First-principles data

Q: What does r2SCAN+rVV10 give for SrGaBrCl2 [P2_1/m, monoclinic]?
A: The n-type DOS effective mass is 2.1 mₑ, the effective DOS N_c (T = 300 K) is 7.9e+19 cm^-3, the E_CB2 − E_CB1 is 0.45 eV, the m_h is 2.6 mₑ, the hole DOS effective mass is 3.3 mₑ and the effective density of states in the valence band at 300 K is 1.5e+20 cm^-3.

Q: What does r2SCAN+U give for cubic perovskite AgNiF3?
A: The n-type DOS effective mass is 0.47 mₑ, the effective DOS N_c (T = 300 K) is 8e+18 cm^-3, the energy difference from the first conduction band to the next with the same spin is 2.96 eV, the m_h is 5.1 mₑ, the hole DOS effective mass is 14 mₑ and the effective density of states in the valence band at 300 K is 1.3e+21 cm^-3.

Task: estimate the r2SCAN+rVV10 result for C5H7N3OS2 [P-1, triclinic].
Answer: n-type DOS effective mass 3.3 mₑ, effective DOS N_c (T = 300 K) 1.5e+20 cm^-3, E_CB2 − E_CB1 0.15 eV, m_h 3.4 mₑ, hole DOS effective mass 3.2 mₑ and effective density of states in the valence band at 300 K 1.4e+20 cm^-3

Task: estimate the r2SCAN+U result for Cr3(P2O7)2 [P-1].
Answer: n-type DOS effective mass 6.2 mₑ, effective DOS N_c (T = 300 K) 3.9e+20 cm^-3, energy difference from the first conduction band to the next with the same spin 0.01 eV, hole DOS effective mass 16 mₑ, effective density of states in the valence band at 300 K 1.6e+21 cm^-3 and splitting between the top valence band and the next same-spin band 0.53 eV

Q: What does r2SCAN give for Sr2SmCu2TaO8 [P4/mmm, tetragonal]?
A: The n-type DOS effective mass is 1.7 mₑ, the effective DOS N_c (T = 300 K) is 5.4e+19 cm^-3, the energy difference from the first conduction band to the next with the same spin is 0.00 eV, the m_h is 0.72 mₑ, the hole DOS effective mass is 3.9 mₑ and the effective density of states in the valence band at 300 K is 1.9e+20 cm^-3.

Task: estimate the r2SCAN+rVV10 result for C5H8O3S [P-1, triclinic].
Answer: n-type DOS effective mass 7.5 mₑ, effective DOS N_c (T = 300 K) 5.1e+20 cm^-3, E_CB2 − E_CB1 0.02 eV, m_h 10 mₑ, hole DOS effective mass 11 mₑ and effective density of states in the valence band at 300 K 9.3e+20 cm^-3

Q: What does r2SCAN give for Rb2K2RhO4 [C2/m, monoclinic]?
A: The n-type DOS effective mass is 11 mₑ, the effective DOS N_c (T = 300 K) is 9.8e+20 cm^-3, the energy difference from the first conduction band to the next with the same spin is 0.01 eV, the m_h is 31 mₑ, the hole DOS effective mass is 13 mₑ and the effective density of states in the valence band at 300 K is 1.2e+21 cm^-3.

Task: estimate the r2SCAN+U+rVV10 result for TlCdFeCl5 [C2/c].
Answer: n-type DOS effective mass 17 mₑ, effective DOS N_c (T = 300 K) 1.8e+21 cm^-3, energy difference from the first conduction band to the next with the same spin 0.00 eV, m_h 24 mₑ, hole DOS effective mass 13 mₑ and effective density of states in the valence band at 300 K 1.2e+21 cm^-3

Q: What does r2SCAN+rVV10 give for Sn4SiSe6 [Cc, monoclinic]?
A: The n-type DOS effective mass is 3.2 mₑ, the effective DOS N_c (T = 300 K) is 1.5e+20 cm^-3, the E_CB2 − E_CB1 is 0.01 eV, the m_h is 0.47 mₑ, the hole DOS effective mass is 1.9 mₑ and the effective density of states in the valence band at 300 K is 6.7e+19 cm^-3.

Task: estimate the r2SCAN result for RbLaO2 [R-3m].
Answer: n-type DOS effective mass 1.5 mₑ, effective DOS N_c (T = 300 K) 4.8e+19 cm^-3, E_CB2 − E_CB1 1.69 eV, m_h 2.2 mₑ, hole DOS effective mass 8.6 mₑ and effective density of states in the valence band at 300 K 6.3e+20 cm^-3

Task: estimate the r2SCAN result for GeO2 [Fddd, orthorhombic].
Answer: n-type DOS effective mass 0.41 mₑ, effective DOS N_c (T = 300 K) 6.6e+18 cm^-3, E_CB2 − E_CB1 2.81 eV, m_h 5.4 mₑ, hole DOS effective mass 5.3 mₑ and effective density of states in the valence band at 300 K 3.1e+20 cm^-3

Task: estimate the r2SCAN+rVV10 result for C12H18N2O4 [P2_1, monoclinic].
Answer: n-type DOS effective mass 13 mₑ, effective DOS N_c (T = 300 K) 1.1e+21 cm^-3, E_CB2 − E_CB1 0.00 eV, m_h 12 mₑ, hole DOS effective mass 7.3 mₑ and effective density of states in the valence band at 300 K 4.9e+20 cm^-3

Q: What does r2SCAN+rVV10 give for C10H22O2 [P21/c]?
A: The n-type DOS effective mass is 4.4 mₑ, the effective DOS N_c (T = 300 K) is 2.3e+20 cm^-3, the E_CB2 − E_CB1 is 0.00 eV, the m_h is 8.7 mₑ, the hole DOS effective mass is 7.0 mₑ and the effective density of states in the valence band at 300 K is 4.7e+20 cm^-3.

Task: estimate the r2SCAN+rVV10 result for RbZnAlAs2 [Cmme, orthorhombic].
Answer: n-type DOS effective mass 0.61 mₑ, effective DOS N_c (T = 300 K) 1.2e+19 cm^-3, E_CB2 − E_CB1 0.04 eV, m_h 0.93 mₑ, hole DOS effective mass 2.1 mₑ and effective density of states in the valence band at 300 K 7.6e+19 cm^-3

Task: estimate the r2SCAN+U result for NaCoPO4 [P2_1/c, monoclinic].
Answer: n-type DOS effective mass 5.8 mₑ, effective DOS N_c (T = 300 K) 3.5e+20 cm^-3, energy difference from the first conduction band to the next with the same spin 0.00 eV, m_h 23 mₑ, hole DOS effective mass 17 mₑ and effective density of states in the valence band at 300 K 1.7e+21 cm^-3

Q: What does r2SCAN+rVV10 give for RbPuGeTe3 [P2_1/m, monoclinic]?
A: The n-type DOS effective mass is 2.6 mₑ, the effective DOS N_c (T = 300 K) is 1.1e+20 cm^-3, the energy difference from the first conduction band to the next with the same spin is 0.00 eV, the opposite-spin CB edge relative to the overall CB minimum is 0.01 eV, the m_h is 2.2 mₑ and the hole DOS effective mass is 3.3 mₑ.